Simulation summary

Formula, Space group, Theory, Resistivity anisotropy ρ_max/ρ_min, Electron-phonon resistivity at room temperature along the direction of highest conductivity [uOhm cm], Electrical resistivity of a square nanowire 8 nm wide at room temperature [uOhm cm], Drude relaxation time at room temperature [fs], Plasma frequency (PBEsol) [eV], Electron-phonon resistivity at 77 K in the Ziman approximation [uOhm cm]
NiRe3, P63/mmc, PBEsol, 1.26, 7.71, 15.1, 17.9, 5.54, 1.18
antiperovskite La3InN, Pm-3m, PBEsol, 1.00, 33.31, 48.7, 11.5, 3.57, 6.02